DFT results

We ran r²SCAN+U on monoclinic CaCuGe₂O₆ in C2/c, #15 and found that its magnetic moment at the Cu site is 0.71 μ_B.